Computed values

Q: What does r²SCAN+SOC give for Cu2WO4 (P-1) (remark: The undoped crystal's own electrons and holes change the coefficient by 10 μV/K or more up to 10¹⁹ per cm³ at 900 K, and the second set's often at heavier doping and lower temperature too. Those values, of which some even have their sign reversed, hang on the gap, and on giving electrons and holes the same relaxation time. r2SCAN usually makes a gap too narrow. HSE06 gives these bands a gap of 2.29 eV; The holes are so heavy that they may hop rather than move in bands, which the calculation assumes)?
A: The undoped Seebeck coefficient with scattering by density of states (600 K) is -726 μV/K and the undoped Seebeck coefficient with scattering by density of states (900 K) is -536 μV/K.

Task: estimate the r²SCAN+U result for monoclinic Mn5VO8 (C2/m).
Answer: theoretical band gap 1.32 eV